DFT results

Q: What does r2SCAN+rVV10 with HSE06 band edges give for AsP in C2/m, no. 12?
A: The n-type doping limit below the CBM is -0.69 eV.

Q: What does r²SCAN give for wolframite-type magnesium tungstate (0 1 1) in P2/c, no. 13 (O-terminated, with Mg beneath)?
A: The outward shift δz of outer O atoms with respect to mid-slab is -0.06 Å.

Task: estimate the r2SCAN+rVV10 with HSE06 band edges result for Sn vacancy in Ba3Sn2P4 in P21/c (site 4e at 0.35 0.62 0.41) (remark: further charges may be stable).
Answer: emission FWHM at room temperature for hole capture in charge state 0 0.32 eV

Q: What does HSE06 give for a Ni-for-Zr substitution (Ni_Zr) in MgZrN2 in I41/amd, no. 141 (remark: further charges may be stable)?
A: The charge-state transition level (-/0) referenced to the VBM is 0.21 eV, the charge-state transition level (-/0) under the CBM is 1.38 eV, the charge-state transition level (2-/-) referenced to the VBM is 0.51 eV and the charge-state transition level (2-/-) under the CBM is 1.09 eV.

Q: What does r²SCAN give for the (010) surface of Ga2AlN3 in Imm2 (ending in GaN over AlN, from the bulk band edges)?
A: The valence band maximum below the vacuum level is 6.23 eV.

Task: estimate the r2SCAN+rVV10 result for Sr2ZrTe4 (2 0 1) in Pbam, no. 55 (Sr-terminated, with Te beneath).
Answer: outward shift δz of outer Sr atoms with respect to mid-slab -0.18 Å

Task: estimate the r²SCAN result for a neutral vacant Hg site (Va_Hg) in CuHg2AlS4 in I-4, no. 82 (Hg-rich growth conditions, 2c site at fractional coordinates (0, 0.5, 0.25)).
Answer: defect formation enthalpy ΔH_f 1.14 eV

Task: estimate the r2SCAN+rVV10 result for Y4N2Te3 (0 0 1) in P21/c, no. 14 (Te-terminated, with 2 Te beneath).
Answer: γ_surf 0.73 J m⁻²

Q: What does r²SCAN give for a randomly mixed alloy of Ti3Si0.214Ge0.786C2 in P63/mmc, no. 194?
A: The E_mix is 0.6 meV per atom, the regular-solution coefficient of the mixing energy is 0.023 eV per shared site, the mass density is 5.23 g/cc and the excess volume over the linear Vegard interpolation between end members is 0.0 %.

In the lab, Sr2GaSbO6 (I4/m) shows a density of 6.22 g/cm³ (tetragonal).
Q: What does r²SCAN give for tetragonal double perovskite Sr2GaSbO6?
A: The formation energy relative to the convex hull is 0.0 meV per atom, the cohesive energy (E_coh) is 5.07 eV atom⁻¹, the mass density is 6.30 g/cc and the SOC-corrected formation energy is -2.466 eV atom⁻¹.

Task: estimate the HSE06 result for the (100) surface of Sr3Al4O9 in P-1 (ending in O over Sr, from the bulk band edges).
Answer: EA 0.64 eV

Task: estimate the PBE0 result for the As–Mg complex (As_Si–Mg_Si) in α-quartz silica in P3221, no. 154.
Answer: E_bind for (As_Si-Mg_Si)× formed from As_Si• + Mg_Si′ (energy cost of separating the pair) 1.75 eV and E_bind for (As_Si-Mg_Si)′ formed from As_Si• + Mg_Si′′ (energy cost of separating the pair) 2.66 eV